DFT results

ZrTiAu in I4mm; r2SCAN meta-GGA; atomic volume 19.0 A^3/atom
Ga2AlNAs2 in I-4m2, at 5 GPa; r2SCAN meta-GGA; atomic volume 17.6 A^3/atom
tetragonal ZnCu6Ni in No. 123; GGA-PBEsol; atomic volume 11.4 A^3/atom
tetragonal ordered Ga0.5Al0.5N in No. 122, -1.5% (001) biaxial strain; HSE06 hybrid DFT; atomic volume 10.7 A^3/atom
Ti4Fe in I4/m; HSE06 hybrid DFT; atomic volume 15.3 A^3/atom
cubic ordered TaW0.5Mo0.5 in No. 216; r2SCAN meta-GGA; atomic volume 16.8 A^3/atom
chalcopyrite CdSiP2; GGA-PBEsol; atomic volume 20.9 A^3/atom
Sn3S2Se in Immm; GGA-PBEsol; atomic volume 24.6 A^3/atom
trigonal VInCaF6 in No. 149; SevenNet-l3i5 (machine-learned potential); atomic volume 19.0 A^3/atom
tetragonal CoNbGe in No. 129; r2SCAN meta-GGA; atomic volume 14.1 A^3/atom
hexagonal Kr in No. 194, under 3 GPa; r2SCAN+D3(BJ); atomic volume 33.8 A^3/atom
orthorhombic BeHg3SeTe3 in No. 25; r2SCAN meta-GGA; atomic volume 30.4 A^3/atom